DFT results

crystal; symmetry; theory; transverse sound velocity vt of the polycrystalline aggregate [km/s]; Debye temperature from elastic constants [K]
Ba3WO6; C2/m, No. 12; GGA-PBEsol; 1.850; 244.3